Computed values

According to optB88-vdW//rev-vdW-DF2, decomposition of adsorbed SiHCH<sub>3</sub> to adsorbed CH<sub>3</sub> and adsorbed SiH on the Ni(111) surface (remark: not checked against measurements) has a reaction energy (each species adsorbed separately) of 0.47 eV.

According to r2SCAN on r2SCAN+rVV10 geometries, an Al atom (bonded to 3 C, and to 2 Ru and Al of the surface) of intact adsorbed AlMe3 on clean RuAl(110) slab (at a coverage of 1.00/nm²) has a Bader charge of Al (ground state) of 2.15 e, a Bader charge of Al (with the core hole, counting its charge) of 1.46 e and an adsorbate's gain of Bader electrons with the core hole (which overstates the charge transfer) of 1.35.

According to optB88-vdW//r2SCAN+rVV10, the reaction Ru(EtCp)(NC4H4) → C11H12NRu* + H* (by C-H scission; Ru(EtCp)(NC4H4) = (ethylcyclopentadienyl)(pyrrolyl)ruthenium) on W(110) (clean surface) (lateral cell area: 1.13 nm²) (remark: r2SCAN+rVV10 missed its lab check on barriers; crowded by its periodic images; the adsorbed molecule has a nearly broken bond) has an activation barrier (from the adsorbed state) of 1.30 eV.

At the r2SCAN ΔSCF on r2SCAN+rVV10 geometries level, a Cl atom (bonded to Si; Cl-Si 2.11 Å) of intact adsorbed SiCl4 on bare (-111) surface of monoclinic HfO<sub>2</sub> (at a coverage of 0.76/nm²) (remark: its lab check passed, but had no case like this; at best metastable, as a reacted form is lower) shows a core-level Cl 2p3/2 binding energy (from the vacuum level of the adsorbate-free surface, calibrated to one measured line) of 204.26 eV.

According to transition-state theory on PBE0-D3(BJ), the gas-phase reaction Co(MeCp)2 + HF → Co(MeCp)F + MeCpH (remark: not checked against measurements; a ground state's spin is unsure; the products need a change of spin; the barrier from the reactants' complex may be much higher) has a log10 of the rate per molecule in s⁻¹ under 100 Pa of the co-reactant (200 °C) of -5.1, a log10 of the rate per molecule in s⁻¹ under 100 Pa of the co-reactant (300 °C) of -3.7 and a log10 of the rate per molecule in s⁻¹ under 100 Pa of the co-reactant (400 °C) of -2.7.

At the TASK level, a Si vacancy near the interface of SiO2 on the polar faces of 4H-SiC (0.7 Å into the 4H-SiC from interface 1, the Si face, (0001), of 4H-SiC against SiO2, at a site bonded to 3 C + 1 O) (remark: one site in one model; the defect moves or rebonds away from this site; includes a wider rearrangement of the stack; not converged with the cell's size; the same calculation in HSE06 missed its lab check) shows a transition level above valence band of 4H-SiC (0/-2) of 1.53 eV.

According to r2SCAN, an O atom (bonded to 1 In, 1 Ga and 1 Zn; 3.28 Å from the defect) at an O vacancy (charge 0; the missing O was bonded to 2 In and 2 Zn; nearest metals In at 1.6 Å, Zn at 1.8 Å, Zn at 2.1 Å, In at 2.3 Å and Ga at 3.7 Å) in amorphous In-Ga-Zn oxide (In:Ga:Zn = 5:1:6) (remark: such values missed their lab check; a learned potential made the glass) has a quadrupole coupling C_Q of ¹⁷O of 6.20 MHz and a field-gradient asymmetry η of 0.45.

At the r2SCAN+rVV10 level, the reaction O-H* + O-MoO2Cl* → (O)2MoO2* + HCl (later ligand exchange; following O-H* + MoO2Cl2 → O-MoO2Cl* + HCl; the grafted Mo is bonded to one O of the surface) on Si(100)-2×1 covered by OH and H (one each per dimer), same-side OH arrangement along the dimer row (1.18 nm² slab cell) shows a length of the new Mo-O bond in the product of 1.88 Å.

At the HSE06 band edges on the r2SCAN+rVV10 line-up level, tetragonal (P4mm) BaTiO<sub>3</sub>(001) sandwiched between short-circuited Ir(001) electrodes (17 cation planes thick, ending in BaO, fcc Ir strained to fit the film, abrupt single-domain model) (remark: this method missed its lab check; carriers spilled into the film in r2SCAN+rVV10, so barriers and fields reflect a pinned band edge, not the interface) shows an electron barrier (interface that the polarization points away from) of 0.10 eV, an electron barrier (interface that the polarization points toward) of 1.19 eV, a hole barrier (interface that the polarization points away from) of 3.25 eV and a hole barrier (interface that the polarization points toward) of 2.16 eV.

At the r2SCAN level, interstitial H in amorphous In-Ga-Zn oxide (In:Ga:Zn = 2:1:3) (mean over O sites bonded to 4 In) (remark: a learned potential made the glass; not checked against measurements) shows an energy relative to the average O site (charge +1) of 0.13 eV.

At the PBE0-D3(BJ) level, the gas-phase reaction WF2(OH)4 → WF2(OH)3 + OH (remark: not checked against measurements) shows a bond dissociation enthalpy at 298 K of 345.8 kJ/mol and a reaction entropy at 298 K and 1 bar of 161 J/(mol K).

According to rev-vdW-DF2, the reaction H2* → 2 H* on Al/Ni-terminated NiAl(110) precovered with 8.5 O per nm² (simulation cell of 0.94 nm² in the surface plane) has a H-H distance in the transition state (breaking bond) of 1.27 Å, a magnitude of the transition state's imaginary frequency (rigid slab) of 830 cm-1, a net Bader charge on the adsorbate in the transition state of -0.27 e and a zero-point correction to the forward barrier of -0.01 eV.

According to HSE06, substitutional P on the Si site complexed with the N vacancy in β-silicon nitride (charge -1, spin 1/2, on the N site with 3 Si at a mean 1.74 Å, about C1 symmetry, nucleus: Si with 3 N at 1.80 to 1.81 Å, 2.69 Å from the atom with the most spin) (remark: this charge is never the stable one) has a net spin on the atom (in its Voronoi cell) of 0.200 electrons, a net s spin on the atom (in its PAW sphere) of 0.045 electrons, a net p spin on the atom (in its PAW sphere) of 0.052 electrons and a net d spin on the atom (in its PAW sphere) of 0.010 electrons.

At the r2SCAN+rVV10 level, wurtzite Zn<sub>0.67</sub>Mg<sub>0.33</sub>O doped with Ti (2.08% of cation sites), charge-compensated by cation vacancies (2.08% of cation sites) (zero pressure, one Zn<sub>30</sub>Mg<sub>16</sub>TiO<sub>48</sub> SQS) (remark: not checked against measurements) shows an electromechanical coupling kt² of 14.7 %.

According to r2SCAN, an O atom (bonded to 2 In and 2 Zn; 2.96 Å from the defect) at an O vacancy holding one H (charge -1; as H on metal; the missing O was bonded to 1 In and 2 Zn; nearest metals Zn at 1.9 Å, Zn at 2.3 Å, Zn at 2.9 Å, In at 2.9 Å and Zn at 3.3 Å) in In-Ga-Zn oxide (amorphous, 1:1:2 metal atomic ratio) (remark: such values missed their lab check; a learned potential made the glass; it may ionize in a larger cell; metals trap two of the electrons, and in HSE06 such forms are almost never as stable as charge +1; includes a lasting rearrangement of the glass) has a quadrupole coupling C_Q of ¹⁷O of 2.29 MHz and a field-gradient asymmetry η of 0.80.

At the r2SCAN+rVV10 level, Si(OEt)4 adsorbed on bare Ge(100), with buckled dimers (p(2×2)) (undissociated, 0.78 molecules/nm²) (remark: this method missed its lab check) shows an adsorption energy (negative if bound) of -1.32 eV.